crystal & case & theory & remark & log10 of the forward rate coefficient in s⁻¹ at 200 °C & log10 of the forward rate coefficient in s⁻¹ at 300 °C & log10 of the forward rate coefficient in s⁻¹ at 400 °C \\
\hline
reaction Ir(EtCp)(cod)* → Ir(cyclo[CCH2CH2CHCHCH2CH2CH])(EtCp)* + H* on Ir(211) precovered with 5.5 H per nm² & 1.82 nm² cell, cod: 1,5-cyclooctadiene & harmonic transition-state theory on RPBE//rev-vdW-DF2 & an adsorbate's ring lies on the surface, and has nearly left its metal; the barrier may be far too high, as the path may not begin at the reactant's lowest pose; may be too fast, as any rise to the separated fragments isn't counted; the reactant is unbound in this method, so this means little & 6.7 & 7.9 & 8.7 \\